Computed values

Calculations on LiSeTl (#194) with r2SCAN+rVV10 yield a mass per unit volume of 6.55 g/cc and a cohesive energy of 3.05 eV atom⁻¹.
Calculations on cupric oxide (#142) with DFT-r2SCAN yield a mass per unit volume of 6.79 g/cc and a cohesive energy of 4.06 eV atom⁻¹. As measured, CuO (monoclinic, C2/c) has a cohesive energy of 3.8272 eV per atom (0 K). As measured, CuO (tenorite, C2/c) has a density of 6.4 g/cm³.
Calculations on GePdZr (#189) with DFT-r2SCAN yield a mass per unit volume of 8.69 g/cc, a decomposition energy (negative if stable) of 38 meV atom⁻¹, a cohesive energy of 5.47 eV atom⁻¹ and a DOS at the Fermi level of 0.25 per eV per atom.
Calculations on La3CN (C2/m) with DFT-HSE06 yield a mass per unit volume of 6.22 g/cc and a decomposition energy (negative if stable) of 69 meV atom⁻¹.
With DFT-PBE, we obtain for FeLa2MgO6 (#87) a mass per unit volume of 6.44 g/cc, a decomposition energy (negative if stable) of 6 meV atom⁻¹, a cohesive energy of 6.03 eV atom⁻¹ and a DOS at the Fermi level of 0.65 per eV per atom.
With DFT-r2SCAN, we obtain for N5Ti4 (#63) a mass per unit volume of 4.94 g/cc, a decomposition energy (negative if stable) of 25 meV atom⁻¹, a cohesive energy of 6.45 eV atom⁻¹ and a DOS at the Fermi level of 0.24 per eV per atom.
With DFT-r2SCAN, we obtain for K2NiSb2 (#65) a mass per unit volume of 4.19 g/cc, a decomposition energy (negative if stable) of 136 meV atom⁻¹, a cohesive energy of 2.62 eV atom⁻¹ and a DOS at the Fermi level of 0.52 per eV per atom.
With DFT-r2SCAN, we obtain for O5Sc2SeSr3 (#123) a mass per unit volume of 4.65 g/cc, a decomposition energy (negative if stable) of 27 meV atom⁻¹ and a cohesive energy of 6.01 eV atom⁻¹.
With DFT-PBE, we obtain for YIrB (P213) a mass per unit volume of 9.84 g/cc, a decomposition energy (negative if stable) of 49 meV atom⁻¹, a cohesive energy of 6.61 eV atom⁻¹ and a DOS at the Fermi level of 0.93 per eV per atom.
With r2SCAN+rVV10, we obtain for NaScSbBr7 (P-1) a mass per unit volume of 3.86 g/cc, a decomposition energy (negative if stable) of 29 meV atom⁻¹ and a cohesive energy of 3.23 eV atom⁻¹.
With DFT-PBE, we obtain for LiPt2Al4 (P4/mmm) a mass per unit volume of 7.68 g/cc, a decomposition energy (negative if stable) of -14 meV atom⁻¹, a cohesive energy of 4.64 eV atom⁻¹ and a DOS at the Fermi level of 0.32 per eV per atom.
Calculations on WO3 (P21/c) with DFT-r2SCAN yield a mass per unit volume of 7.25 g/cc, a decomposition energy (negative if stable) of -49 meV atom⁻¹ and a cohesive energy of 6.44 eV atom⁻¹. Measurements on WO3 (triclinic, P-1) find a density of 7.16 g/cm³ and a cohesive energy of 6.3084 eV per atom (0 K).